* AgBiTeSe (P6₃mc): r2SCAN+rVV10 and r2SCAN position of the strongest infrared absorption band 83 cm^-1, integrated molar absorption coefficient of the strongest IR band 990 km/mol, total infrared absorption intensity 1489 km/mol, maximum polar LO phonon wavenumber 189 cm^-1
* sodium lutetium sulfide (R3̄m): r2SCAN average on-site IFC (Na) 35 N/m, average on-site IFC (Lu) 145 N/m, average on-site IFC (S) 109 N/m
* ordered Cu₃Ta₀.₅Nb₀.₅S₄ (P4̄m2): r2SCAN+SOC intrinsic thermopower at 900 K 152 uV/K
* ABW-type RbAlSiO₄: r2SCAN maximum effective transverse piezoelectric coefficient e31,f 0.39 C/m², largest energy harvesting figure of merit e31,f²/ε 2.6 GPa